SrCaTi2O6 [Cmcm] by DFT-r2SCAN -> electron effective mass mn* (density of states) 1.9 m0, electron effective density of states (Nc) at 300 K 6.5e+19 per cm³, splitting between the lowest and second-lowest conduction bands 0.00 eV, mh* 1.9 m0, hole DOS mass mdh 3.9 m0, valence band effective density of states Nv at 300 K 1.9e+20 per cm³